rev-vdW-DF2//r2SCAN+rVV10 predicts that GaCl3 adsorbed on a full inhibitor layer of aniline (bound by aniline → C6H6N* + ½ H2; 4.5 per nm²), less one molecule per cell, on clean TiN(100) (1.78 nm² cell) (remark: not checked against measurements) has an adsorption energy for molecular (undissociated) adsorption, negative if favourable of -1.53 eV. rev-vdW-DF2//r2SCAN+rVV10 gives H2O adsorbed on a full inhibitor layer of isopropanol (bound by iPrOH → C3H7O* + ½ H2; 3.8 per nm²) on bare Ru(0001) (1.57 nm² cell) (remark: r2SCAN+rVV10 missed its lab check on layers' densities and losses; includes a rearrangement of the surface) an adsorption energy for molecular (undissociated) adsorption, negative if favourable of -0.49 eV. rev-vdW-DF2//r2SCAN+rVV10 predicts that MoF6 adsorbed on unpassivated a-HfO₂ slab without adsorbates (1.19 nm² cell) (remark: this method missed its lab check on desorption; a lower, reacted state exists; includes a rearrangement of the surface; one patch of a glass that a learned potential made) has an adsorption energy for molecular (undissociated) adsorption, negative if favourable of -2.43 eV. RPBE//r2SCAN+rVV10 gives Mo(CO)6 adsorbed on O-precovered W(110) (θ = 0.5 ML, threefold hollows, 2×1 structure) (1.13 nm² cell) (remark: not checked against measurements; a bond of the adsorbed molecule is much longer than in the gas) an adsorption energy for molecular (undissociated) adsorption, negative if favourable of 1.25 eV. r2SCAN+rVV10 gives tris(dimethylamino)silane adsorbed on a full inhibitor layer of aniline (bound by aniline → C6H6N* + ½ H2; 5.4 per nm²), less one molecule per cell, on clean (111) facet of Cu (1.48 nm² cell) (remark: not checked against measurements) an adsorption energy for molecular (undissociated) adsorption, negative if favourable of -0.56 eV. r2SCAN+rVV10 gives (1-ethyl-1,4-cyclohexadiene)(ethylbenzene)ruthenium adsorbed on a full inhibitor layer of trimethoxy(propyl)silane (bound by Si(nPr)(OMe)3 + H* → SiC5H13O2* + CH4O; 2.8 per nm²) on a-SiO₂ with a surface OH coverage of 4.1 per nm² (1.45 nm² cell) (remark: not checked against measurements; one patch of a glass that a learned potential made; the slab has a lower form) an adsorption energy for molecular (undissociated) adsorption, negative if favourable of -0.72 eV.